First-principles data

amorphous InGaZnO4 quenched at 270 K/ps, O atom (bonded to 2 Ga and 1 Zn; 3.44 Å from the defect) at an O vacancy (charge +2; the missing O was bonded to 2 In, 1 Ga and 1 Zn; nearest metals In at 2.3 Å, Zn at 2.5 Å, In at 3.0 Å, Ga at 3.3 Å and Ga at 3.4 Å) by HSE06 on r²SCAN geometries (remark: such values missed their lab check; a learned potential made the glass; includes a lasting rearrangement of the glass) → nuclear quadrupole coupling constant C_Q of ¹⁷O 4.11 MHz